Simulation summary

Within r²SCAN, VZrHf$_2$N$_4$ (space group P4mm, tetragonal) (at the lattice parameters of Hf$_2$ZrTiN$_4$) is found to have a density of states within about 0.2 eV of the Fermi level of 0.284 states/eV per atom, a spin polarisation near the Fermi level of 20.71 % and a largest spin moment on one atom of 1.861 μB.

Within LDA, Mg5Pt3 (space group Cmmm) is found to have a density of states within about 0.2 eV of the Fermi level of 0.307 states/eV per atom.

Within TM, ZrYSb$_2$ (space group R-3m, rhombohedral) is found to have a density of states within about 0.2 eV of the Fermi level of 0.521 states/eV per atom and a mean Fermi velocity of 4.938 10⁵ m/s.

LiRhCa$_2$N (space group P4/mmm, tetragonal) (at the lattice parameters of Ca$_2$RhAgN) was studied in r²SCAN+D3(BJ)-ATM, where its density of states within about 0.2 eV of the Fermi level equals 0.485 states/eV per atom.

Zr$_2$CN (space group Pmmn, orthorhombic) (at the lattice parameters of Nb$_2$CN) was studied in LDA, where its density of states within about 0.2 eV of the Fermi level equals 0.193 states/eV per atom.

ZnRh$_2$Hf (space group Pmmm, orthorhombic) (at the lattice parameters of TaRh$_2$Zn) was studied in HSE06, where its density of states within about 0.2 eV of the Fermi level equals 0.235 states/eV per atom and its mean Fermi velocity equals 6.472 10⁵ m/s.

Within GW (G0W0@PBEsol), LiCu (space group Pm-3m, cubic) is found to have a density of states within about 0.2 eV of the Fermi level of 0.312 states/eV per atom.

Within SCAN+rVV10, InTi$_2$LaC (space group P4/mmm, tetragonal) (at the lattice parameters of LaTi$_2$AlC) (remark: doubtful: the cells may be in different spin or electronic states, so their differences needn't come from the stated change) is found to have a density of states within about 0.2 eV of the Fermi level of 0.673 states/eV per atom.

W$_2$VTa$_3$C$_3$ (space group P3m1, trigonal) was studied in GGA-PBEsol, where its density of states within about 0.2 eV of the Fermi level equals 0.409 states/eV per atom, its shear modulus (Hill average) equals 154.5 GPa, its Young's modulus (Hill average) equals 391.8 GPa, its elastic constant C11 equals 509.6 GPa, its elastic constant C12 equals 154.6 GPa and its elastic constant C13 equals 171.9 GPa.

beta-Ta2H (space group C222) was studied in SCAN, where its density of states within about 0.2 eV of the Fermi level equals 0.487 states/eV per atom and its mean Fermi velocity equals 5.583 10⁵ m/s.

Within LDA, Pt2CuGa (space group I4/mmm) is found to have a density of states within about 0.2 eV of the Fermi level of 0.249 states/eV per atom and a mean Fermi velocity of 9.680 10⁵ m/s.

Within PBEsol+SOC, AgAu$_2$Mg$_3$ (space group P4/mmm, tetragonal) is found to have a density of states within about 0.2 eV of the Fermi level of 0.291 states/eV per atom.

SnTa$_4$C$_2$As (space group P-6m2, hexagonal) was studied in LDA, where its density of states within about 0.2 eV of the Fermi level equals 0.397 states/eV per atom.

Within r²SCAN, NiZnNbMg (space group F-43m, cubic) is found to have a density of states within about 0.2 eV of the Fermi level of 0.582 states/eV per atom, a mean Fermi velocity of 3.390 10⁵ m/s, a Drude plasma energy (mean over directions) of 3.969 eV and a resistivity times mean free path, ρλ (mean over directions) of 12.12 10⁻¹⁶ Ω m².

In$_5$NAs$_3$Sb (space group R3m, rhombohedral) was studied in GGA-PBEsol, where its density of states within about 0.2 eV of the Fermi level equals 0.099 states/eV per atom, its shear modulus (Hill average) equals 20.99 GPa, its Young's modulus (Hill average) equals 56.07 GPa, its elastic constant C11 equals 82.65 GPa, its elastic constant C12 equals 44.04 GPa and its elastic constant C13 equals 37.56 GPa.

Within HSE06, CuRhTe$_4$ (space group P2/m, monoclinic) (-1.6% [100] uniaxial strain) is found to have a density of states within about 0.2 eV of the Fermi level of 0.238 states/eV per atom.

GaTi$_2$S (space group R3m, rhombohedral) was studied in HSEsol, where its density of states within about 0.2 eV of the Fermi level equals 0.518 states/eV per atom and its mean Fermi velocity equals 3.637 10⁵ m/s.

Within HSE06, CuAgBa$_2$ (space group R3m, rhombohedral) (biaxially strained by -3% in the (11-20) plane, cell otherwise fixed) is found to have a density of states within about 0.2 eV of the Fermi level of 0.602 states/eV per atom, a mean Fermi velocity of 4.266 10⁵ m/s, an energy relative to the unstrained cell of 8.451 meV/atom and a mean in-plane stress, positive in tension of -1.203 GPa.

V$_3$Zr$_3$SiAs$_2$ (space group P-62m, hexagonal) was studied in GGA-PBEsol, where its density of states within about 0.2 eV of the Fermi level equals 0.766 states/eV per atom, its spin polarisation near the Fermi level equals 41.76 %, its shear modulus (Hill average) equals 90.50 GPa, its Young's modulus (Hill average) equals 229.5 GPa, its elastic constant C11 equals 268.6 GPa and its elastic constant C12 equals 108.0 GPa.

Sc$_3$Sb$_2$S (space group Immm, orthorhombic) was studied in r²SCAN, where its density of states within about 0.2 eV of the Fermi level equals 0.362 states/eV per atom.

HfSi4C5 (space group Cm) (on the lattice of GeSi4C5) was studied in LDA, where its density of states within about 0.2 eV of the Fermi level equals 0.254 states/eV per atom.

Pd$_3$Pt (space group Pm-3m, cubic) (at the lattice parameters of PtNi$_3$) was studied in HSE06, where its density of states within about 0.2 eV of the Fermi level equals 1.111 states/eV per atom and its mean Fermi velocity equals 3.923 10⁵ m/s.

Cd$_2$AuZr (space group P4/mmm, tetragonal) was studied in HSE06, where its density of states within about 0.2 eV of the Fermi level equals 0.606 states/eV per atom and its mean Fermi velocity equals 5.598 10⁵ m/s.

WTiN$_2$ (space group I4$_1$/amd, tetragonal) was studied in HSEsol, where its density of states within about 0.2 eV of the Fermi level equals 0.430 states/eV per atom.